DFT (PBE) predicts that LaYBr3Cl3 (P-6) (+2.25% biaxial strain in the (0001) plane, other dimensions held) (remark: doubtful) has a hole mass (harmonic mean over directions) of 1.085 m_e.

DFT (PBEsol) predicts that Cu2ScGaO4 (P-3m1) (remark: doubtful) has a hole mass (harmonic mean over directions) of 1.251 m_e and an elastic constant C33 of 440.6 GPa.

PBE+U gives Ba2TiSnO6 (P4/mmm) (remark: doubtful) a hole mass (harmonic mean over directions) of 1.087 m_e.

r2SCAN meta-GGA predicts that ordered Ge0.25Si0.75O2 (C2/m, No. 12) (biaxially strained by -1% in the (010) plane) has a hole mass (harmonic mean over directions) of 1.222 m_e, an energy relative to the unstrained cell of 3.072 meV/atom and a mean in-plane stress, positive in tension of -5.573 GPa.

DFT (PBEsol) gives CaCdC2O6 (R-3, No. 148) (biaxially strained by +0.5% in the (10-10) plane) (remark: doubtful) a hole mass (harmonic mean over directions) of 1.944 m_e.

DFT (PBE) gives BaBPF10 (P-62m, No. 189) (biaxially strained by +0.5% in the (0001) plane) (remark: doubtful) a hole mass (harmonic mean over directions) of 7.613 m_e.

r2SCAN meta-GGA predicts that ordered Hf0.25Zr0.75S2 (I-42m, No. 121) (at 0.5 GPa) has a hole mass (harmonic mean over directions) of 0.519 m_e.

SCAN predicts that ordered Ge0.5Sn2.5N4 (Pm, No. 6) (remark: doubtful) has a hole mass (harmonic mean over directions) of 2.098 m_e.

mBJ gives Ge3Si3N8 (Pm) (-3% biaxial strain in the (001) plane, other dimensions held) (remark: doubtful) a hole mass (harmonic mean over directions) of 6.088 m_e.

r2SCAN meta-GGA predicts that Ca4GeN4 (P21/c, No. 14) (remark: doubtful) has a hole mass (harmonic mean over directions) of 1.218 m_e.

DFT (PBE) gives LiLu4AlSe8 (F-43m, No. 216) a hole mass (harmonic mean over directions) of 0.383 m_e.

DFT (PBEsol) gives tetragonal PbTiO3 (biaxially strained by +0.5% in the (001) plane) a hole mass (harmonic mean over directions) of 0.471 m_e, an energy relative to the unstrained cell of 0.377 meV/atom and a mean in-plane stress, positive in tension of 0.766 GPa.

r2SCAN meta-GGA predicts that RuIn3 (P42/mnm, No. 136) has a hole mass (harmonic mean over directions) of 0.345 m_e.

WC gives InAlO3 (C2/m) (+4.5% uniaxial strain along [001]) (remark: doubtful) a hole mass (harmonic mean over directions) of 3.266 m_e.

PBE+D3(BJ) gives ordered WS0.75Se1.25 (Pm, No. 6) (shear strain of +2.4% between the [010] and [001] directions) a hole mass (harmonic mean over directions) of 0.747 m_e, an energy relative to the unstrained cell of 0.779 meV/atom and a shear stress of 0.540 GPa.

DFT (PBE) gives Sc3Ga2AlN6 (P3m1, No. 156) (remark: doubtful) a hole mass (harmonic mean over directions) of 6.258 m_e.

PBE+D3(BJ) gives ZrTiCl8 (P2) (+1.5% biaxial strain in the (001) plane) (remark: doubtful) a hole mass (harmonic mean over directions) of 2.046 m_e.

DFT (PBE) predicts that Al2Ga2P3As (Pm, No. 6) ([100] axis strained uniaxially by -1.6%) has a hole mass (harmonic mean over directions) of 0.304 m_e, an energy relative to the unstrained cell of 2.670 meV/atom and a uniaxial stress, positive in tension of -2.462 GPa.

SCAN predicts that BaCaHf2O6 (P4mm, No. 99) (remark: doubtful) has a hole mass (harmonic mean over directions) of 1.732 m_e.

GLLB-SC gives InAl5Sb6 (P31m, No. 157) (biaxially strained by +1.2% in the (10-10) plane) a hole mass (harmonic mean over directions) of 0.209 m_e.

PW91 predicts that ordered CdSe0.25Te0.75 (Cm, No. 8) (biaxially strained by -2.4% in the (100) plane) has a hole mass (harmonic mean over directions) of 0.152 m_e, an energy relative to the unstrained cell of 8.488 meV/atom and a mean in-plane stress, positive in tension of -1.696 GPa.

DFT (PBEsol) gives CaSrNF (R3m, No. 160) (remark: doubtful) a hole mass (harmonic mean over directions) of 2.748 m_e.

Experiment gives TiO2 (anatase, I41/amd) a hole mass of 0.8 m_e (298 K). DFT (PBEsol) predicts that fluorite TiO2 has a hole mass (harmonic mean over directions) of 0.570 m_e.

DFT (PBE) gives In3Al2P5 (R3m) a hole mass (harmonic mean over directions) of 0.227 m_e.

PBEsol+D3(BJ) predicts that cristobalite-type BPO4 (I-4, No. 82) (remark: doubtful) has a hole mass (harmonic mean over directions) of 2.329 m_e.

DFT (PBE) predicts that Zr2SnTiO8 (I-42m, No. 121) has a hole mass (harmonic mean over directions) of 2.097 m_e.

DFT (PBE) gives ScAgO2 (R3m, No. 160) (remark: doubtful) a hole mass (harmonic mean over directions) of 0.935 m_e.

optB88-vdW gives Y2PbTiO6 (R32, No. 155) a hole mass (harmonic mean over directions) of 4.029 m_e.

DFT-LDA predicts that ordered Cd0.5Zn0.5S (Cm, No. 8) ([001] axis strained uniaxially by +1%) has a hole mass (harmonic mean over directions) of 0.330 m_e, an energy relative to the unstrained cell of 0.492 meV/atom and a uniaxial stress, positive in tension of 0.744 GPa.

DFT (PBEsol) gives Mg4CdZnO6 (P-3m1, No. 164) ([11-20] axis strained uniaxially by -2%) a hole mass (harmonic mean over directions) of 1.229 m_e, an energy relative to the unstrained cell of 3.292 meV/atom and a uniaxial stress, positive in tension of -5.154 GPa.

DFT (PBEsol) predicts that Sr2BiTaO6 (Pmm2, No. 25) (at 4 GPa) (remark: doubtful) has a hole mass (harmonic mean over directions) of 1.153 m_e.

DFT (PBE) predicts that AsTaCl8 (P2, No. 3) has a hole mass (harmonic mean over directions) of 2.042 m_e.